First-principles data

Q: What does LAK on r2SCAN geometries give for crystalline BP (F-43m) containing 3.12 Si_P impurities per hundred P sites (1.3×10²¹ cm⁻³) (periodic array of neutral dopants, at the undoped r2SCAN lattice, no spin-orbit coupling) (remark: not checked against measurements)?
A: The E$_{VBM}$ − E$_{F}$ is 0.334 eV and the E$_{CBM}$ − E$_{F}$ is 2.003 eV.

Task: estimate the r2SCAN meta-GGA result for AlP:Zn (F-43m, N_Zn = 7.6×10²⁰ cm⁻³, 3.12% of Al sites) (periodic array of neutral dopants, at the undoped r2SCAN lattice, no spin-orbit coupling) (remark: not checked against measurements).
Answer: Fermi level position below the VBM in a rigid-band model of the undoped host with the same number of holes 0.129 eV and D(E$_{F}$) for rigid bands of the pure host at matched hole density 8.5e+21 per eV per cm³

Task: estimate the TASK on r2SCAN geometries result for ZnTe:As (F-43m, N_As = 5.6×10²⁰ cm⁻³, 3.12% of Te sites) (periodic array of neutral dopants, at the undoped r2SCAN+rVV10 lattice, no spin-orbit coupling) (remark: not checked against measurements).
Answer: E$_{VBM}$ − E$_{F}$ 0.156 eV and E$_{CBM}$ − E$_{F}$ 2.726 eV

Q: What does r2SCAN meta-GGA give for InAlP$_{2}$ (P-4m2) doped with cadmium to 3.4×10²⁰ cm⁻³ (3.12% of the aluminum sites) (ordered alloy, periodic array of neutral dopants, at the undoped r2SCAN lattice, no spin-orbit coupling) (remark: not checked against measurements)?
A: The VBM position above E$_{F}$ in the charged, jellium-compensated undoped cell with the same hole count is 0.151 eV.

Task: estimate the r2SCAN meta-GGA result for InAlP$_{2}$:Mg (P-4m2, 12.5% of Al sites, [Mg] = 1.4×10²¹ cm⁻³) (ordered alloy, periodic array of neutral dopants, at the undoped r2SCAN lattice, no spin-orbit coupling) (remark: not checked against measurements).
Answer: E$_{VBM}$ − E$_{F}$ 0.255 eV and E$_{CBM}$ − E$_{F}$ 2.192 eV

Task: estimate the TASK on r2SCAN geometries result for GaAlAs$_{2}$ (P-4m2) doped with carbon to 6.8×10²⁰ cm⁻³ (3.12% of the arsenic sites) (ordered alloy, periodic array of neutral dopants, at the undoped r2SCAN lattice, no spin-orbit coupling) (remark: not checked against measurements).
Answer: Fermi level position below the VBM in a rigid-band model of the undoped host with the same number of holes 0.192 eV and D(E$_{F}$) for rigid bands of the pure host at matched hole density 5.7e+21 per eV per cm³

Task: estimate the TASK on r2SCAN geometries result for ZnTe:Li (F-43m, N_Li = 5.6×10²⁰ cm⁻³, 3.12% of Zn sites) (periodic array of neutral dopants, at the undoped r2SCAN+rVV10 lattice, no spin-orbit coupling) (remark: not checked against measurements).
Answer: E$_{VBM}$ − E$_{F}$ 0.158 eV and E$_{CBM}$ − E$_{F}$ 2.812 eV

Task: estimate the LAK on r2SCAN+rVV10 geometries result for hexagonal 2H-MoSe$_{2}$ (P63/mmc) with Mo sites 4.17% occupied by Zr (6.7×10²⁰ dopants/cm³) (bulk layered crystal, periodic array of neutral dopants, at the undoped r2SCAN+rVV10 lattice, no spin-orbit coupling) (remark: not checked against measurements; the sampled k-points may miss some valleys).
Answer: VBM position above E$_{F}$ in the charged, jellium-compensated undoped cell with the same hole count 0.407 eV